transition-state theory on r2SCAN+rVV10 (no better than guessing on published processes) run on bare Mo(110) versus amorphous Si3N4 with 4.3 NH2 and 4.3 NH per nm², initial uptake of bis(ethylbenzene)molybdenum after the inhibitor ethanol (100 Pa; a full layer wherever it stays), precursor at 10 Pa (remark: this method missed its lab check on sticking probabilities; first steps on ideal surfaces, not a film's selectivity; one patch of a glass that a learned potential made; the slab has a lower form; this approach missed its lab check on selectivity; uptake on Mo(110) is rough; uptake on Si3N4 is rough) finished: decadic logarithm of the uptake rate ratio r(Mo(110))/r(Si3N4) at 150 °C = 7.6, decadic logarithm of the uptake rate ratio r(Mo(110))/r(Si3N4) at 250 °C = 6.3, decadic logarithm of the uptake rate ratio r(Mo(110))/r(Si3N4) at 350 °C = 5.4